At the GGA-PBEsol level, LaPtGe2 (lanthanum platinum germanide) (space group Cmcm) shows a bulk modulus of 109 GPa.
At the HSE level, SrPt3Ga4 (space group P4/mmm) shows a bulk modulus of 103 GPa.